formula & space group & system & functional & result \\
\hline
tetragonal Ba2CaMg3 & P4/mmm & Sr_Ca, 1 in every 4 substituted & HSE06 & substitution energy 0.02 eV \\
Ta4CuTe4Se4 & I-4m2 & W substituting for Ta, 1 in 8 & optPBE-vdW & density of states within about 0.4 eV of the Fermi level 0.570 states/eV per atom \\
WIrCo2 & Cmcm & - & r²SCAN+rVV10 & density of states within about 0.2 eV of the Fermi level 0.434 states/eV per atom; spin polarisation near the Fermi level 12.99 %; largest spin moment on one atom 1.063 μB \\
tetragonal BaInAlTe4 & P4/nbm & (100) facet, 12.8 Å slab & HISS+SOC & calculated smallest direct gap 2.204 eV \\
monoclinic Ca4MnHgO6 & C2/m & - & r²SCAN+rVV10 & formation energy -2.57 eV per atom \\
triclinic Hf2Mo2C3 & P-1 & Va_C^{0} (next to 3 Hf and 3 Mo), 35-atom host supercell & PBEsol & density of states within about 0.4 eV of the Fermi level 0.417 states/eV per atom \\
RbAgH2Br4 & I222 & (010) surface, 12.1 Å film & HISS & calculated smallest direct gap 4.956 eV \\
cubic RuPdZnGa & F-43m & Ru_Zn^{0}, 32-atom host supercell & PBEsol & density of states within about 0.4 eV of the Fermi level 0.484 states/eV per atom \\
D019 Ti3Sn & - & - & vdW-DF3-opt2 & density of states within about 0.4 eV of the Fermi level 1.246 states/eV per atom \\
Co2PtSi2 & P4/mbm & (100) surface, 9.9 Å film & r2SCAN & surface energy 1.83 J/m² \\
Y2SSe2 & R3m & - & r²SCAN+D3(BJ) & lattice constant a 4.090 Å; lattice constant c 28.25 Å; density 4.476 g/cm³; mean distance to the nearest neighbour 2.747 Å; mean distance from Se to its 3 nearest neighbours 2.873 Å \\
Mg3Cu8In & Cm & Mn substituting for Cu (site 1 of 4), 1 in 24 & PBEsol & substitution energy 0.71 eV \\